With a thermal average over PBEsol's bands (fitted to HSE06's), we obtain for Sr3Ga2As4 (No. 15) (carriers: electrons) a m*_cond (electrons, HSE06 bands) of 0.383 m_0.